## Ga at the Σ9 (114)[1-10] symmetric tilt grain boundary in bcc Mo, one solute atom per 0.84 nm²
r2SCAN results
remark: this method missed its lab check
solute binding energy at the most stable site relative to a substitutional site in bulk Mo, negative if bound: -0.81 eV